Q: What does RPBE//r2SCAN+rVV10 give for the reaction Ga* + 3 F* + 2 CF3COOH(g) → Ga vacancy + GaF(CF3COO)2(g) + 2 HF(g) at a top Ga atom (originally bonded to 3 F and 2 O) on fluorinated beta-Ga2O3(010), 11.6 F/nm² (1.37 nm² surface cell) (remark: r2SCAN+rVV10 missed its lab check on which materials etch; the surface is metastable, as it has a lower form)?
A: The ΔE_overall per atom removed is 2.14 eV.

Task: estimate the HSE06 on r2SCAN geometries result for an In atom (bonded to 5 O at 2.06 to 2.18 Å) in indium gallium oxide (amorphous, 1 In per 5 Ga) (defect-free, melt-quenched sample 3) (remark: such values missed their lab check, which had only other elements; a learned potential made the glass).
Answer: QCC C_Q for In-115 268 MHz

Q: What does r2SCAN give for a Ga atom (bonded to 4 O; to 5 O without the defect; 2.38 Å from the defect) at an O vacancy holding one H (charge +1; as H on metal; the missing O was bonded to 2 In and 2 Ga; nearest metals Ga at 1.9 Å, In at 2.3 Å, Ga at 2.4 Å, In at 2.5 Å and Ga at 3.4 Å) in indium gallium oxide (amorphous, 3 In per 1 Ga) (remark: not checked against measurements; a learned potential made the glass; the structure isn't a minimum in HSE06; includes a lasting rearrangement of the glass; without the cell's charged background, about 0.2 eV higher per unit of positive charge; with the core hole its sign may differ)?
A: The Ga 1s XPS binding energy shift (initial-state approximation) referenced to the mean of all Ga sites in the defect-free film is 0.55 eV and the initial-state chemical shift of the Ga 1s XPS binding energy from the same atom's defect-free value is 0.29 eV.

Task: estimate the harmonic transition-state theory on optB88-vdW//rev-vdW-DF2 result for the conversion of surface-bound CH3OH to surface-bound CH2OH and one H adatom on Rh(211) with acac preadsorbed at an areal density of 1.7 nm⁻² (1.78 nm² cell, acac: acetylacetonate) (remark: the same calculation in rev-vdW-DF2 missed its lab check on clean surfaces' barriers; the barrier may be too high, as the path starts above the reactants' lowest state).
Answer: log10 k_fwd (s⁻¹) at 200 °C 5.9, log10 k_fwd (s⁻¹) at 300 °C 7.1, log10 k_fwd (s⁻¹) at 400 °C 8.0 and log10 k_b (s⁻¹ per site, unit coverages) at 300 °C 5.9

Task: estimate the r2SCAN result for a gallium vacancy neighboring a silicon substitutional on indium in CuAu-I ordered In0.5Ga0.5As (net charge -2 e, In/Ga ordering on alternate (001) planes, unlike the near-random real alloy) (remark: such values missed their lab check, which had only other elements; one k-point can split like atoms by about 0.3 eV).
Answer: initial-state In 3d core-level binding energy shift relative to the pristine crystal for an atom 3.4 Å from the defect center -0.39 eV, initial-state Ga 2p core-level binding energy shift relative to the pristine crystal for an atom 3.4 Å from the defect center -0.41 eV, initial-state In 3d core-level binding energy shift relative to the pristine crystal for an atom 3.5 Å from the defect center -0.44 eV, initial-state Ga 2p core-level binding energy shift relative to the pristine crystal for an atom 3.5 Å from the defect center -0.45 eV, initial-state In 3d core-level binding-energy shift relative to the perfect crystal, averaged over 2 atoms 4.6 Å from the defect center -0.54 eV and initial-state In 3d core-level binding-energy shift relative to the perfect crystal, averaged over 2 atoms 5.4 Å from the defect center -0.56 eV

Task: estimate the RPBE//r2SCAN+rVV10 result for the removal of one surface atom as CCl(g) on initially bare diamond(100), with symmetric dimers (2×1), after adsorbing 4.0 HCl per nm² (1.01 nm² surface cell) (remark: not checked against measurements; an upper bound; its electronic state is in doubt; r2SCAN+rVV10's magnetism here may be an artefact).
Answer: lowest-energy removal cost among the sites examined, any ligands taken off the surface 7.86 eV

Task: estimate the LDA result for polar orthorhombic (Pca21) Hf0.5Zr0.5O2 with Al on 3.12% of the cation sites and H on 1.56% of the anion sites (stress-free, one quasi-random Zr16Hf15AlO63H cell).
Answer: ε_r^S (static, mean) 22.6, static k value along the long a-axis at fixed strain 19.8, ε_b at fixed strain (static) 24.9 and ε_c at fixed strain (static, polar axis) 23.2

Task: estimate the PBEsol on HSE06 geometries result for a zirconium substitutional on aluminum neighboring a sulfur substitutional on nitrogen in 2H-aluminum nitride (charge -1, spin 1/2, about C1 symmetry, nucleus: Al with 4 N at 1.86 to 1.96 Å, 2.68 Å from the atom with the most spin) (remark: the ground state is unsure).
Answer: aluminum-27 nuclear quadrupole coupling eQV_zz/h -2.67 MHz and site spin magnetisation (Voronoi-cell integration) 0.041 electrons

Task: estimate the harmonic transition-state theory on r2SCAN+rVV10//rev-vdW-DF2 result for the reaction Ta(NH3)Cp(CO)* → Ta(NH3)(Cp)* + CO* on N-terminated ε-TaN(10-11) (remark: the same calculation in rev-vdW-DF2 missed its lab check on barriers).
Answer: log10 k_fwd (s⁻¹) at 200 °C 3.2, log10 k_fwd (s⁻¹) at 300 °C 4.9, log10 k_fwd (s⁻¹) at 400 °C 6.0 and log10 k_b (s⁻¹ per site, unit coverages) at 300 °C 11.9

Task: estimate the RPBE//rev-vdW-DF2 result for the reaction Ti(CH3)Cl3* → TiCl3* + CH3* on Si-terminated C54-TiSi2(111) precovered with 3.7 N(CH3)2 per nm² (1.36 nm² cell) (remark: the barrier may be far too high, as the path may not begin at the reactant's lowest pose; it binds differently on the clean surface).
Answer: ΔE_a,app (covered − clean), with gas-phase reference states 0.58 eV

Task: estimate the LDA + Kubo-Greenwood on PBEsol geometries result for randomly distributed Mo_Cu substitutional defects in copper (Cu) (space group Fm-3m) (12.0 defects per 100 lattice sites, initialized ferromagnetically, no phonons, orientationally averaged) (remark: relaxed without spin).
Answer: spin-up residual resistivity (spin parallel to the initial moments) 270 uOhm cm and spin-down residual resistivity (spin antiparallel to the initial moments) 270 uOhm cm

Q: What does r2SCAN on HSE06 geometries give for Y on Zr's site next to interstitial H in HfZrO4 (space group Pc) (polar orthorhombic phase, Hf and Zr in alternate (001) planes, charge +1, spin 1/2, about C1 symmetry, nucleus: O with 2 Hf at 2.10 to 2.15 Å, 1 O at 2.34 Å and 1 Y at 2.40 Å, with the most spin) (remark: a lower, rearranged state exists; in a test radical the isotropic part was over 25% off the all-electron value)?
A: The isotropic part of the ¹⁷O hyperfine tensor is -76.8 MHz and the A_dip(¹⁷O) (A∥ = A_iso + 2A_dip) is -84.1 MHz.

Task: estimate the r2SCAN-D4/SMD//B3LYP-D4 result for the NH3-induced splitting of the Si–N bond in a water-solvated silicon nitride cluster (Si(NH2)3-NH2) (associative pathway, 3 additional explicit waters, etchant concentration 1 mol/L) (remark: this method missed its lab check).
Answer: Gibbs free energy of the reactant complex relative to the separated reactants at 25 °C 12.5 kJ/mol, Gibbs energy of activation Δ‡G for TS1 measured from the isolated reactants (formation of the Si-N bond, 25 °C) 52.4 kJ/mol, ΔG for forming the first intermediate, an adduct, from the separate reactants at 25 °C 48.9 kJ/mol, G(TS2) − G(separated reactants) for H transfer at 25 °C 52.4 kJ/mol, G(INT2, adduct) − G(separated reactants) at 25 °C 50.6 kJ/mol and G_rel of the 3rd TS (H transfer, T = 25 °C, zero at separated reactants) 52.7 kJ/mol

Task: estimate the r2SCAN molecular dynamics result for one impact of a neutral 50 eV Ar atom on single WSe2 sheet (normal incidence, aimed 0.1 Å from the center of the widest gap in the top layer, impact parameters 1.81 and 1.94 Å to two top-layer Se atoms, slab temperature 0 K, depth measured from the topmost host atom (negative above it)) (remark: one trajectory, not a mean).
Answer: kinetic energy carried by the projectile 23 fs into the trajectory 29.10 eV, kinetic energy carried by the projectile 28.7 fs into the trajectory 25.55 eV, kinetic energy carried by the projectile 40.7 fs into the trajectory 21.97 eV, kinetic energy carried by the projectile 61.7 fs into the trajectory 17.36 eV, kinetic energy carried by the projectile 80.5 fs into the trajectory 25.41 eV and kinetic energy carried by the projectile 92.2 fs into the trajectory 25.54 eV

Q: What does r2SCAN molecular dynamics give for one impact of a neutral 50 eV Ar atom on α-cristobalite SiO2(101) with 4.9 OCH3 per nm² (perpendicular incidence, path missing H (1.9 Å above the top) by 2.00 Å and H (0.6 Å above the top) by 1.51 Å, slab temperature 0 K, depth origin at the host's highest atom, increasing downward) (remark: one trajectory, not a mean)?
A: The increase in potential energy at t = 0.8 fs is -0.01 eV, the increase in potential energy at t = 5 fs is 0.03 eV, the increase in potential energy at t = 9.2 fs is 0.28 eV, the increase in potential energy at t = 13.4 fs is 0.90 eV, the increase in potential energy at t = 17.6 fs is 1.90 eV and the increase in potential energy at t = 21.9 fs is 3.01 eV.

Task: estimate the r2SCAN with a full core hole result for an O atom (neighbours Ga at 1.82 Å (which has 4 O), Zn at 2.04 Å (4 O), In at 2.15 Å (5 O); 4.0 Å from the defect) at an O vacancy (charge 0; the missing O was bonded to 2 In and 1 Zn; nearest metals Zn at 1.6 Å, In at 1.9 Å, In at 1.9 Å, Ga at 3.3 Å and Zn at 3.6 Å) in amorphous InGaZnO4 generated with a cooling rate of 3 K/ps (broadened by 1 eV, energy scale aligned to the experimental peak of ZnO) (remark: such values missed their lab check; a learned potential made the glass).
Answer: O K-edge absorption onset at a cross section of 0.25 Mb 532.00 eV, O K-edge XAS centroid (528–548 eV) 538.37 eV and E_peak of the O K-edge absorption (single peak) 535.3 eV

Task: estimate the ωB97X-D3(BJ) result for an intermediate of the gas-phase oxidative addition Ir(acac) + CH4 → IrH(acac)(CH3) (singlet, with both the old and the new bonds; acac: acetylacetonate).
Answer: S − S(separated reactants) at 298 K and 1 bar -122.6 J/(mol K) and overall charge on the first reactant's atoms by Hirshfeld (stockholder) partitioning -0.07 e

Q: What does r2SCAN on HSE06 geometries give for a silicon substitutional on zirconium neighboring an aluminum substitutional on zirconium in monoclinic zirconia (space group P21/c) (charge 0, spin 1/2, about C1 symmetry, nucleus: Zr with 7 O at 2.07 to 2.22 Å, 2.22 Å from the atom with the most spin) (remark: a lower, rearranged state exists; the isotropic part lacks core polarization; in a test radical the isotropic part was over 25% off the all-electron value)?
A: The ⁹¹Zr anisotropic hyperfine coupling constant b (A∥ = a + 2b) is 0.68 MHz.

Q: What does TASK on r2SCAN geometries give for Si3Ge (P-4m2) with N on 0.521% of the Si sites (1.9×10²⁰ cm⁻³) (ordered alloy, periodic array of neutral dopants, site beside 4 Si, at the undoped r2SCAN lattice, site symmetry m, no spin-orbit coupling) (remark: not checked against measurements)?
A: The shift of the lowest majority-spin VBM-derived level upon doping is -0.025 eV, the spectral wt. (lowest VB-edge sublevel, maj. spin) is 55 %, the ΔE_VBM (doped − undoped, 2nd-lowest sublevel, maj. spin) is 0.044 eV and the spectral weight of the 2nd-lowest sublevel of the split VB edge for majority spin is 38 %.

Task: estimate the optB88-vdW//rev-vdW-DF2 result for Al(N(CH3)2)Cl2 adsorbed on Al/Cu-terminated θ-CuAl2(101) (remark: the same calculation in rev-vdW-DF2 missed its lab check).
Answer: E_ads (negative if bound) -2.20 eV and formation energy relative to Al(s), CH4(g), NH3(g), HCl(g) and H2(g) -3.04 eV

Task: estimate the r2SCAN+rVV10 result for Be-doped, O-deficient tetragonal HfO2 (P42/nmc) with Be on 3.12% of cation sites and compensating vacancies on 1.56% of O sites (in-plane lattice fixed to the polar phase's (111) plane at 0% biaxial strain, most stable orientation of this phase, one Hf31BeO63 special quasirandom structure) (remark: the tetragonal cell is distorted, and is tetragonal only on average).
Answer: mean Bader charge on Be atoms 1.76 e

Task: estimate the rev-vdW-DF2 with spin-orbit coupling result for a bilayer of H-WSTe (S-W-Te from the bottom) in AbA BaB stacking (stacking listed bottom to top, anions in uppercase) (remark: not checked against measurements; rough, as the gap is nearly or fully closed).
Answer: valence band edge E_v relative to the upper vacuum level (at fractional position 0.03 along the line from Γ to K) -3.327 eV, proportion of the valence-band-edge state localised in layer 1 from the bottom 96 %, proportion of the valence-band-edge state localised in layer 2 from the bottom 4 %, E_CBM at wave vector 0.56 × ΓK w.r.t. the vacuum above the top surface -3.341 eV, layer-resolved CBM weight (layer 1, numbered bottom to top) 5 % and layer-resolved CBM weight (layer 2, numbered bottom to top) 95 %

Q: What does LDA give for aluminum-doped Hf0.5Zr0.5O2 in the polar Pca2_1 phase, Al on 6.25% of cation sites with compensating V_O on 1.56% of O sites (film orientation (001), biaxial strain +1%, one Hf15Zr15Al2O63 SQS, switching path: uniform, polar ↔ spacer layer swap) (remark: the same calculation in r2SCAN+rVV10 missed its lab check; real films switch at far lower fields)?
A: The intrinsic coercive field from the maximum slope of the switching path, forward is 24.0 MV/cm and the ideal coercive field from the steepest point of the switching energy profile, backward is 20.3 MV/cm.

Task: estimate the RPBE//rev-vdW-DF2 result for SiH2I2(a) → SiH2I(a) + I(a) on Si-terminated Mo3Si(110) predosed to a coverage of 7.4 Br atoms/nm² (surface cell area 1.35 nm²) (remark: the layer rearranges into a higher form than its reference, and a lower one may exist; it binds differently on the clean surface).
Answer: ΔE_a,app (covered − clean), with gas-phase reference states 3.90 eV